* ZnCd2BeTe4 [R3m, #160], under biaxial strain of +2% in the (0001) plane: PET-OMAD-S (machine-learned potential) softest optical mode frequency at q = 0 (negative if unstable) 27.08 1/cm